DFT-r2SCAN predicts that Sn replacing Ti at the (113) twin boundary in C54-phase TiSi2 (substituting on the most open Ti site, one solute atom per 0.72 nm², with a the shortest axis and c the longest) (remark: not checked against measurements) has a segregation energy from a substitutional site in bulk TiSi2 (negative if bound) of -1.21 eV.